First-principles data

We ran r²SCAN on the junction with 7 monolayers of bcc W(110) between two fcc Cu(111) electrodes (stacking sequence from the bottom, 9:7:9 surface-cell match, coherency strain at most 1.7%, relative azimuthal rotation of close-packed rows between neighbours 7° then 7°, twin relationship between the leads) (remark: an idealized interface) and found that its net Bader charge per area of the lower Cu is -2.1 e/nm², its net Bader charge per area of the W is 4.3 e/nm² and its net Bader charge per area of the upper Cu is -2.1 e/nm².

When the fcc Cu(111) / bcc Mo(110) junction (stack order bottom → top, 10:8 coincidence-lattice match, strained by at most 0.9%, twist angle 6° between consecutive crystals' close-packed rows) is calculated with r²SCAN (remark: an idealized interface), the net Bader charge per area of the lower Cu is -2.2 e/nm² and the net Bader charge per area of the upper Mo is 2.2 e/nm².

We ran r²SCAN on fcc copper(111) / fcc rhodium(111) (energetically best of 3 small realizations, bottom/top, coincidence cell of 13:12 surface cells, strained by ≤ 1.1%, close-packed directions 16° apart, ≈25% of atoms swapped at random between the two planes in contact) (remark: the mixing is imposed, and needn't be stable) and found that its net Bader charge per area of the lower Cu is 2.4 e/nm² and its net Bader charge per area of the upper Rh is -2.4 e/nm².

When the fcc Cu(111) / about 15 Å of melt-quenched TaN / fcc Cu(111) junction (the lowest in energy of 3 small samples, listed from the bottom up, close-packed rows parallel, the two leads aligned) is calculated with r²SCAN (remark: a learned potential made the glass), the net Bader charge per area of the lower Cu is -3.3 e/nm², the net Bader charge per area of the TaN is 6.0 e/nm² and the net Bader charge per area of the upper Cu is -2.7 e/nm².

We ran r²SCAN on the fcc Cu(001) / Ni-terminated CsCl-type NiAl(001) junction (stack order bottom → top, 5:4 coincidence-lattice match, strained by at most 0.7%, twist angle 27° between consecutive crystals' close-packed rows) (remark: an idealized interface) and found that its net Bader charge per area of the lower Cu is 0.2 e/nm² and its net Bader charge per area of the upper NiAl is -0.2 e/nm².

We ran r²SCAN on fcc Cu(111) / ≈10 Å melt-quenched a-Ti3SiN4 / fcc Cu(111) (lowest-energy of 3 small models, layers bottom-up, close-packed directions parallel, leads aligned) (remark: a learned potential made the glass) and found that its net Bader charge per area of the lower Cu is -2.8 e/nm², its net Bader charge per area of the Ti3SiN4 is 2.6 e/nm² and its net Bader charge per area of the upper Cu is 0.2 e/nm².

We ran r²SCAN on the fcc Cu(111) / 7 atomic planes of Ti-terminated rock-salt TiN(111) / fcc Cu(111) junction (listed from the bottom up, matched at 13:9:13 surface cells, strained by up to 1%, each crystal's close-packed rows turned from the last one's by 14° then 14°, the two leads aligned) (remark: an idealized interface) and found that its net Bader charge per area of the lower Cu is -6.2 e/nm², its net Bader charge per area of the TiN is 12.3 e/nm² and its net Bader charge per area of the upper Cu is -6.2 e/nm².

We ran r²SCAN on the fcc Cu(111) / 1 atomic plane of hcp Ru(0001) / fcc Cu(111) junction (listed from the bottom up, coherent, strained by up to 6.5%, close-packed rows parallel, the two leads aligned) (remark: an idealized interface) and found that its net Bader charge per area of the lower Cu is 0.8 e/nm², its net Bader charge per area of the Ru is -1.6 e/nm² and its net Bader charge per area of the upper Cu is 0.8 e/nm².

When the fcc Cu(111) / D023 Al3Zr(114) junction (stack order bottom → top, 22:2 coincidence-lattice match, strained by at most 2.1%, twist angle 7° between consecutive crystals' close-packed rows) is calculated with r²SCAN (remark: an idealized interface), the net Bader charge per area of the lower Cu is -5.9 e/nm² and the net Bader charge per area of the upper Al3Zr is 5.9 e/nm².

When the fcc-Cu(111)/C40-VSi2(0001) interface (listed bottom to top, 3:1 surface-cell match, strain ≤ 1.7%, close-packed rows parallel) is calculated with r²SCAN (remark: an idealized interface), the net Bader charge per area of the lower Cu is -1.5 e/nm² and the net Bader charge per area of the upper VSi2 is 1.5 e/nm².